Computed values

formula & symmetry & system & theory & remark & result \\
\hline
Sc-Pt-Ga compound ScPtGa & Pnma & DFT-r2SCAN optimised structure, b_0 < a_0 < c_0 & r2SCAN meta-GGA & - & ballistic conductance per unit area across the (001) plane 0.388 ×10¹⁵ S/m²; ballistic conductance per unit area across the (100) plane 0.646 ×10¹⁵ S/m²; ballistic conductance per unit area across the (010) plane 0.534 ×10¹⁵ S/m²; ballistic conductance per unit area across the (110) plane 0.613 ×10¹⁵ S/m²; ballistic conductance per unit area across the (101) plane 0.594 ×10¹⁵ S/m²; ballistic conductance per unit area across the (011) plane 0.508 ×10¹⁵ S/m² \\
the gas-phase dissociative ionization e⁻ + Al(OAc)2 → Al(OAc)⁺ + OAc + 2 e⁻ & - & - & PBE0-D3(BJ)//ωB97X-D3(BJ) & not checked against measurements & reaction threshold energy from thermochemistry at 0 K 11.60 eV \\
polar o-HfO2 with 3.12% of the cations replaced by Ba and 1.56% of the O sites left vacant as compensation & - & coherently strained (001) film, -2% biaxial, disorder represented by one Hf31BaO63 quasirandom cell, single ferroelectric domain, 1-axis long, 3-axis parallel to the fluorite-referenced polarization & r2SCAN meta-GGA & not checked against measurements & piezoelectric tensor element e33 -0.70 C m⁻²; piezoelectric tensor element e31 -1.03 C m⁻²; piezoelectric tensor element e32 -1.57 C m⁻²; piezoelectric tensor element e15 -0.09 C m⁻²; piezoelectric tensor element e24 0.68 C m⁻² \\
water-induced Ga–P bond scission in aqueous Ga(OH)2(H2O)-PH2 (a molecular model of GaP) & - & 1 further explicit water, in pure water, hydrolysis & B3LYP-D4/C-PCM & this method missed its lab check; the metal has fewer neighbors than in many solids, so may react far more easily than its film; the metal may hold too few waters; ωB97M-V's barriers on metals are below measured ones & Gibbs free energy rise ΔG (25 °C, between the two barrier-defining points of ωB97M-V) 57.7 kJ mol⁻¹ \\
amorphous InGaO_x (In/Ga = 1/5) & - & Ga atom (neighbours O at 1.85, 1.89, 1.92, 1.97 and 2.11 Å; nearest metal Ga at 2.91 Å; 4.99 Å from the defect) at an O vacancy (charge +1; the missing O was bonded to 1 In and 3 Ga; nearest metals Ga at 1.9 Å, Ga at 2.2 Å, Ga at 2.3 Å, In at 2.5 Å and Ga at 3.4 Å) & LAK on r2SCAN geometries & a learned potential made the glass; this form is never the stable one in HSE06 & local s spin magnetization inside the PAW sphere 0.005 electrons; atomic p spin population (PAW sphere) 0.004 electrons; n_d↑ − n_d↓ in the atom's PAW sphere 0.001 electrons \\
decomposition of *CH3OH to *CH3 and *OH on CO-modified Rh(111) (CO coverage 6.0 nm⁻²) & - & lateral cell area: 1.01 nm² & rev-vdW-DF2 & - & d(C–O) at the transition state for the bond being cleaved 2.07 Å; absolute value of the transition-state imaginary frequency, frozen slab 402 1/cm; net adsorbate charge at the transition state from Bader analysis -0.10 e; ZPE correction to E_a,fwd -0.17 eV \\
Si(001)-2x1:H containing one C atom in the subsurface position right below the reaction site & - & reaction SiH4(g) + H* → SiH3* + H2(g) (exchange with a surface group; the molecule's Si atom gives one of its own H atoms to the leaving group, and takes the surface's) at a surface Si atom, lateral cell area of 2.36 nm² & HSE06-D3(BJ)//r2SCAN+rVV10 & not checked against measurements & pre-reaction adsorption energy, negative when bound -0.30 eV; energy of reaction between isolated reactants and isolated products -0.23 eV; product-complex energy relative to the separated reactants (products adsorbed, not yet desorbed) -0.30 eV; energy of desorption of the gaseous product 0.06 eV \\
gas-phase reaction HfCp2Cl2 + HOSiH2OSiH2OH → Hf(OSiH2OSiH2OH)CpCl2 + CpH & - & second reactant: a molecular model of a pair of neighbouring silanols; surface modeled: silica & ωB97X-D3(BJ) & - & newly formed Hf–O bond distance in product 1 1.93 Å; MBO of the newly formed Hf–O bond in product 1 1.03; newly formed H–O bond distance in product 1 0.97 Å; MBO of the newly formed H–O bond in product 1 0.90; Hirshfeld charge q(Hf) in the first product 0.64 e; r(H–C) for the bond formed in the second product 1.11 Å \\
rutile SnO2 & P42/mnm & Ta-Zn pair (Ta_Sn–Zn_Sn), charge -1, atom: Ta with 6 O at 1.88 to 2.10 Å, part of the defect & HSE06 ΔSCF on r2SCAN geometries & such values missed their lab check, which had only other elements; the frozen core may make Ta's shifts 10 to 20% too large & Ta 4f core-level binding energy shift relative to substitutional Ta on the Sn site in charge state +1 -1.24 eV \\
the reaction Co(CO)3(NO)(g) + 5/2 H2(g) → Co(s) + 3 CO(g) + NH3(g) + H2O(g) & - & - & ωB97M-V with measured sublimation enthalpies & this method missed its lab check & reaction enthalpy at 298 K -3.54 eV \\
Mo(OH)* + H* → Mo* + H2O* on Mo3Si (110), Si-terminated surface & - & - & RPBE//rev-vdW-DF2 & this method puts whole depositions too far uphill & ΔE of reaction with adsorbates at infinite separation 0.85 eV \\
clean (110) surface of RuAl & - & surface Ru atom (bonded to 6 Al and 4 Ru, and to 2 C and Co of the adsorbate; 0.3 Å above the adsorbate-free surface's top heavy atom; one of 2 alike) beside intact adsorbed CoCp2, adsorbate coverage of 1.00 per nm² & r2SCAN+rVV10 & partly dissociated, with a bond stretched by over 18%; at best metastable, as a reacted form is lower & Ru–Co(ads) bond length 2.87 Å \\
amorphous In-Ga-Zn oxide (In:Ga:Zn = 2:1:1) & - & Zn atom (bonded to 4 O; 2.85 Å from the defect) at interstitial H (charge +1; as a hydroxyl; nearest metals Zn at 2.2 Å, Ga at 2.4 Å, Zn at 2.4 Å, In at 2.6 Å and In at 2.8 Å) & LAK on r2SCAN geometries & such values missed their lab check; a learned potential made the glass & nuclear quadrupole coupling constant C_Q of ⁶⁷Zn -22.6 MHz \\
(Ca, Ta)-codoped GaN in the rocksalt structure (33.3% and 16.7% of cation sites, respectively) & - & zero pressure, one Ga24Ca16Ta8N48 SQS & r2SCAN+rVV10 & - & average volume per cation 23.72 Å³ \\
Zn ad-cluster of 4 atoms on W(110) & - & most favorable lying-down configuration & r2SCAN+rVV10 & - & shortest intracluster Zn–Zn distance 2.68 Å; closest contact with a surface W atom 2.58 Å; cluster charge by Bader (QTAIM) partitioning -0.37 e; μ_spin(cluster), Hirshfeld 0.0 μ_B; adhesion energy of the cluster to the support, without cluster relaxation energy (positive = attractive) 8.28 eV \\
gas-phase dissociation ReO2(NMe2) → ReO(NMe2) + O & - & - & B2GP-PLYP-D3(BJ)//ωB97X-D3(BJ) & not checked against measurements & bond dissociation energy D_0 7.52 eV \\
isolated neutral Mg–Zn diatomic system & - & lowest unrestricted SCF solution located & scalar-relativistic Hartree-Fock & unlike r2SCAN's & net unpaired electron count at an internuclear distance of 0.8 Å 4; net unpaired electron count at an internuclear distance of 1.8 Å 2; net unpaired electron count at an internuclear distance of 2 Å 2 \\
gas-phase dissociative ionization e⁻ + GaMe(OMe)2 → Ga(OMe)2 + CH3⁺ + 2 e⁻ & - & - & PBE0-D3(BJ)//ωB97X-D3(BJ) & not checked against measurements & reaction threshold energy from thermochemistry at 0 K 13.12 eV \\
TiN(111) bearing a full monolayer of O on the next N sites, one third of them capped with H, vs. amorphous HfO2 at 6.7 OH/nm² & - & initial uptake of tetrakis(dimethylamido)hafnium after the inhibitor butylphosphonic acid (100 Pa; a layer with a one-molecule gap in each cell wherever it stays), precursor supplied at 10 Pa & transition-state theory on optB88-vdW//r2SCAN+rVV10 (no better than guessing on published processes) & r2SCAN+rVV10 missed its lab check on sticking probabilities; first steps on ideal surfaces, not a film's selectivity; one patch of a glass that a learned potential made; this approach missed its lab check on selectivity; uptake on HfO2 may be too high; uptake on oxidised TiN is rough & log₁₀ of the uptake-rate ratio of oxidized TiN to HfO2 at 150 °C 0.0; log₁₀ of the uptake-rate ratio of oxidized TiN to HfO2 at 250 °C 0.3 \\
CuAl & C2/m & Al vacancy, the 2d Al site, cell with β = 125° & PBEsol + dilute-defect thermodynamics & not checked against measurements & E_f,eff (low T, stoichiometric composition) 1.06 eV \\
gas-phase formation of Zn(SiCl3)Cl and HCl from ZnCl2 and SiHCl3 by silylation & - & - & ωB97M-V//ωB97X-D3(BJ) & - & Eckart-barrier tunneling enhancement factor at the highest saddle point at 100 °C 1; Eckart-barrier tunneling enhancement factor at the highest saddle point at 200 °C 1; Eckart-barrier tunneling enhancement factor at the highest saddle point at 300 °C 1; Eckart-barrier tunneling enhancement factor at the highest saddle point at 400 °C 1 \\
cyclo[C(C(CH)(CH3))CHCHC(CH2)CHCH](ads) → cyclo[C(C(C)(CH3))CHCHC(CH2)CHCH](ads) + H(ads) on Ru(10-11) & - & - & optB88-vdW//rev-vdW-DF2 & not checked against measurements & ΔE of reaction with adsorbates at infinite separation -0.25 eV \\
wurtzite AlN containing 25 at.% scandium relative to total cations & - & (0001) monodomain film, in-plane biaxial strain 0%, a single quasi-random Al36Sc12N48 configuration & DFT-LDA & not checked against measurements & piezoelectric tensor element e33 2.50 C m⁻²; piezoelectric tensor element e31 -0.79 C m⁻²; piezoelectric tensor element e15 -0.29 C m⁻²; effective piezoelectric stress coefficient e31,f of a clamped film -2.27 C m⁻² \\
gas-phase reaction BF3 → BF2 + F & - & - & r2SCAN-D4//PBE0-D3(BJ) & not checked against measurements & bond dissociation enthalpy at 298 K 692.6 kJ mol⁻¹ \\